| Formula | Space group | Functional | ΔH_f [eV per atom] |
|---|---|---|---|
| orthorhombic RbMgPO4 | Pna2_1 | r²SCAN+rVV10 | -2.75 |
| orthorhombic Na3Ti2O2(PO4)2F | Fmm2 | r²SCAN | -2.82 |
| tetragonal BaMgSnS4 | I-4 | vdW-DF-cx | -1.26 |
| orthorhombic KSbCl4 | Cmc2_1 | r²SCAN+rVV10 | -1.48 |